NO adsorbed on Mo(110) already carrying 2.7 CH$_2$CHCH$_2$ adsorbates per square nanometre, 1.12 nm² cell
functional: rev-vdW-DF2
shortest N–Mo bond length between adsorbate and surface: 1.99 Å
shortest O–Mo bond length between adsorbate and surface: 2.06 Å
intramolecular N–O bond length of the adsorbed species: 1.48 Å